Simulation summary

We ran revPBE+D3(BJ) on a neutral silver monovacancy in intermetallic Ag$_{3}$Zn in Pm-3m (cell size N$_{atoms}$ = 32) and found that its DOS within ~0.4 eV of E$_{F}$ is 0.268 states/eV per atom. When Ni2Cu5 in C2/m is calculated with EAM (force field), the softest optical mode frequency at q = 0 (negative if unstable) is 107.4 1/cm.